We ran DFT (r2SCAN) on the recoil ejection of HfF3 from the surface of reconstructed m-HfO2(001) (initially bare) with 2.8 per nm² of O→2 F substitutions (HfF3 incl. shared ligands, outward surface-normal kick, 4 Hf-O, 3 F-Hf surface bonds, Hf 1.60 Å below the top atom, 1.06 nm² cell, 0 K) (remark: not checked against measurements) and found that its energy required to fully detach neutral HfF3 without re-optimisation of either fragment is 16.31 eV.